Within r2SCAN meta-GGA, a Fe_{Ni} center in Ni2Pd2GeSi (P4mm, tetragonal) (1 out of 8) is found to have an a-axis length of 3.564 Å, a lattice parameter c of 6.162 Å, a mean dopant-site bond length (CN = 12) of 2.575 Å and a change in cell volume per atom of 0.086 %.